First-principles data

## Y3Ge5 in Fdd2, (101) surface, ending in Ge over Ge and Ge
r2SCAN results
vacuum work function: 4.0 eV

## tantalum cobalt phosphide Ta$_4$CoP in P4/mcc, (001) facet, top layer half a plane of CoP, then 4 Ta
r2SCAN results
vacuum work function: 4.2 eV

## ZrFe$_2$Zn$_{20}$ intermetallic in Fd-3m, (111) facet, top layer 3 Zn, then 3 Zn and 6 Zn
r2SCAN results
vacuum work function: 4.3 eV

## titanium nickel antimonide Ti$_3$Ni$_4$Sb$_4$ in I-42m, (001) facet, top layer half a plane of Ni, then Sb
r2SCAN results
vacuum work function: 4.0 eV

## Ca$_2$MnIr$_3$ intermetallic in R-3m, (0001) facet, top layer Ca, then 3 Ir
r2SCAN results
vacuum work function: 1.9 eV

## magnesium titanium vanadium oxide MgTi$_3$V$_5$O$_{16}$ in P1, (100) facet, top layer half a plane of O, then O and TiVO
r2SCAN results
vacuum work function: 5.1 eV

## TmPd2Si2 in I4/mmm, (103) surface, ending in Pd over Si
r2SCAN results
vacuum work function: 4.2 eV

## Cu$_3$AsSe$_3$S(20-1) in Cm, top layer Cu$_2$SeS, then AsSe$_2$
r2SCAN results
vacuum work function: 5.6 eV